With PBEsol, we obtain for Ba2ZrTiO6 [P4mm] a volume per atom of 14 Å3/atom.